1. rhombohedral Cl3 In1 K1 [#146]: r2SCAN meta-GGA lowest optical phonon at the zone centre (negative if imaginary) 50.97 cm⁻¹, mean electronic relative permittivity 3.119, long-wavelength refractive index (mean over directions) 1.766
2. trigonal Nb3 P4 V1 [#156]: HSE06 hybrid DFT density of states within about 0.2 eV of the Fermi level 0.471 states/eV per atom, shear modulus (Hill average) 104.5 GPa, Young's modulus (Hill average) 265.0 GPa, elastic constant C11 285.8 GPa, elastic constant C12 112.2 GPa, elastic constant C13 157.8 GPa
3. tetragonal Mg2 Sr1 Zn2 [#139]: PET-MAD-S 1.6 (machine-learned potential) elastic constant C44 26.56 GPa, Poisson's ratio (Hill average) 0.308
4. tetragonal Ir2 Ta1 Ti5 [#115]: DFT (PBEsol) bulk modulus 196 GPa
5. trigonal C2 Ti1 V3 [#156]: DFT (PBEsol) formation energy -0.55 eV/atom
6. orthorhombic Au6 Hg2 Pt3 Zn1 [#35], (100) biaxial strain, ε = +1%: r2SCAN meta-GGA lowest optical phonon at the zone centre (negative if imaginary) 34.25 cm⁻¹
7. W2Ni [I4/mcm]: DFT (PBEsol) (remark: without LO-TO splitting) highest zone-center phonon frequency 359 cm-1
8. monoclinic S2 Se2 Sn1 Zr1 [#6]: HSE06 hybrid DFT calculated smallest direct gap 1.080 eV